Calculated properties

According to DFT-PBEsol, AuIF6 (space group Fm-3m) has a mass density of 4.311 g/cm3, a lattice parameter a of 8.770 Å and a shortest Au nearest-neighbor distance of 2.367 Å.